Simulation summary

Within TASK, interstitial H near the interface of amorphous Al2O3 on amorphous InGaZn4O7 (3.9 Å into the amorphous InGaZn4O7 from interface 2, bonded to 1 O at charge +1, bonded to 1 In + 1 Zn at charge -1) (remark: one site in one model; a metastable level in HSE06; the glass itself may hold the carrier; its depth differs with its charge; the same calculation in HSE06 missed its lab check) is found to have a (0/-1) charge transition level above the a-InGaZn4O7 VBM of 0.79 eV.
substitutional nitrogen (N_O) with additional hydrogen near the a-HfO2/a-InGaZn4O7 heterointerface (2.7 Å into the a-InGaZn4O7 from interface 1) was studied in HISS (remark: one site in one model; a metastable level in HSE06; the passivant doesn't stay bonded at the defect; the same calculation in HSE06 missed its lab check), where its (+1/0) charge transition level above the a-InGaZn4O7 VBM equals 1.45 eV.